{"formula": "(111)-oriented CaTl3 surface", "sg": "Pm-3m, #221", "case": "5.5 Å thin film", "xc": "r²SCAN+SOC", "WF [eV]": 3.75}
{"formula": "Mg3Cd3S4Te2", "sg": "Pm, #6", "case": "neutral V_S (next to 3 Cd and 1 Mg), 24-atom host supercell, chemical potentials taken from the elemental phases", "xc": "SevenNet-l3i5 (machine-learned potential)", "energy of formation [eV]": 2.55}
{"formula": "Hf5Ti2C3N4", "sg": "R3m", "case": "Zr substituting for Hf (site 5 of 5), 20% Zr", "xc": "r²SCAN", "lattice constant a [angstrom]": 3.191, "unit-cell edge length c [angstrom]": 54.57, "mean distance between the dopant and its 6 nearest neighbours [angstrom]": 2.319, "ΔV/V (per-atom volumes) [%]": 0.667}
{"formula": "Y2Ru3Cu", "sg": "R-3m", "case": "neutral Cu-on-Ru antisite, 24-atom cell", "xc": "r²SCAN", "average outward movement of the atoms coordinating the defect site [angstrom]": -0.002, "largest host-atom relaxation distance [angstrom]": 0.051}
{"formula": "ordered ReS0.5Se1.5", "sg": "P-1, #2", "xc": "optB88-vdW", "electron effective mass m* [m₀]": 0.77}
{"formula": "Ba5SrS3I6", "sg": "Cm, #8", "xc": "r²SCAN+D3(BJ)", "hole effective mass (harmonic mean over directions) [m₀]": 0.848, "energy of mixing ΔE_mix (reference states: Sr2SI2 and Ba2SI2, both in space group R-3m) [meV atom⁻¹]": 3.655}
{"formula": "(010)-oriented Ba4Bi2S surface", "sg": "C2/m, #12", "case": "9.6 Å thin film", "xc": "WC", "valence band maximum below the vacuum level [eV]": 1.43}
{"formula": "HfTi2Si2", "sg": "P4/mbm", "case": "(100) surface, 6.9 Å film", "xc": "MGGAC", "near-Fermi-level density of states (DOS, window half-width ≈ 0.2 eV) [states/eV per atom]": 0.984}
{"formula": "(11-20)-oriented W2Al surface", "sg": "P-3m1, #164", "case": "11.1 Å thin film", "xc": "r²SCAN", "nearest-neighbor distance averaged over all atoms [angstrom]": 2.623, "geometric slab thickness excluding atomic radii [angstrom]": 9.088, "shortest nearest-neighbor distance [angstrom]": 2.557}
{"formula": "ZrNi5Al4", "sg": "P4/mmm", "xc": "HSE", "remark": "doubtful: it includes the strain energy of another functional's geometry", "formation energy from the elements [eV per atom]": -0.63}
{"formula": "ordered PbSi0.5Ge0.5O3", "sg": "Fm-3m, #225", "xc": "AM05", "remark": "doubtful", "average electronic part of the relative permittivity": 6.303, "mean long-wavelength refractive index": 2.511}
{"formula": "(110)-oriented Ca5ZnIn4 surface", "sg": "P4/mmm, #123", "case": "8.0 Å thin film", "xc": "r²SCAN", "shortest nearest-neighbor distance [angstrom]": 3.045}
{"formula": "Zr2Sn", "sg": "I4/mmm", "case": "neutral Zr interstitial, 27-atom cell, Sn-rich", "xc": "GGA-PBEsol", "energy of formation [eV]": 5.45}
{"formula": "Zr3RhCu2Al3", "sg": "P31m", "case": "neutral B interstitial, 27-atom cell", "xc": "r²SCAN+D3(BJ)-ATM", "near-Fermi-level density of states (DOS, window half-width ≈ 0.4 eV) [states/eV per atom]": 0.582}
{"formula": "RaSr2F6", "sg": "I4/mmm", "case": "(100) surface, 4.2 Å film", "xc": "GGA-PBEsol", "valence band maximum below the vacuum level [eV]": 6.84}
{"formula": "InGa2AlP4", "sg": "P3m1", "case": "(11-20) surface, 3.9 Å film", "xc": "r²SCAN", "valence band maximum below the vacuum level [eV]": 5.99}
{"formula": "Rb2HgO2", "sg": "I4/mmm", "case": "(110) surface, 8.7 Å film", "xc": "HSE", "valence band maximum below the vacuum level [eV]": 4.70}
{"formula": "A15 Nb3Ir", "case": "Ge_Nb, site fraction 1/24", "xc": "r²SCAN", "near-Fermi-level density of states (DOS, window half-width ≈ 0.4 eV) [states/eV per atom]": 0.661}
{"formula": "WMo2ReSe8", "sg": "Pm, #6", "case": "2D slab, 1-layer", "xc": "HSE06+D3(BJ)", "WF [eV]": 3.87}
{"formula": "Mg2HgSe3", "sg": "Cc", "case": "(010) surface, 12.7 Å film", "xc": "MVS", "calculated bandgap [eV]": 2.81}
{"formula": "LiMnPO5", "sg": "P-1, #2", "xc": "HSE", "lattice constant a [angstrom]": 5.087, "lattice constant b [angstrom]": 5.188, "unit-cell edge length c [angstrom]": 6.806}
{"formula": "FeCl3", "sg": "P1, #1", "xc": "rVV10", "lattice constant a [angstrom]": 3.693, "lattice constant b [angstrom]": 6.850, "unit-cell edge length c [angstrom]": 9.115}
{"formula": "NbFePd14", "sg": "P4/mmm, #123", "case": "neutral V_Pd (site 3 of 5), supercell size: 32 atoms", "xc": "HSE12s", "remark": "doubtful: the cells may be in different spin or electronic states, so their differences needn't come from the stated change", "near-Fermi-level density of states (DOS, window half-width ≈ 0.4 eV) [states/eV per atom]": 0.529, "degree of spin polarisation around E_F [%]": -21.92, "total spin magnetic moment of the cell [μ_B]": 9.45, "largest local magnetic moment (spin contribution) [μ_B]": 3.774}
{"formula": "ZrMnPt2", "sg": "I4/mmm, #139", "xc": "DFT-LDA", "remark": "doubtful: it includes the strain energy of another functional's geometry", "formation energy from the elements [eV per atom]": -0.60}